Computed values

crystal, space group, case, functional, density of states within about 0.4 eV of the Fermi level [states/eV per atom]
Hf2Zn3Ga, #69, "Al_Zn center (site 2 of 2), 1 in 18", r²SCAN, 0.373
SrCuGe, #194, -, r2SCAN+SOC, 0.638